Computed values

[PBEsol] Sn4Au2Pd(110) surface (No. 12), 3.9 Å film (remark: doubtful): density of states N(E) averaged over approximately E_F ± 0.2 eV = 0.518 states/eV per atom
[rev-vdW-DF2] Ag3Pt2Sc3(10-10) surface (No. 189), 6.3 Å film (remark: doubtful): density of states N(E) averaged over approximately E_F ± 0.2 eV = 0.804 states/eV per atom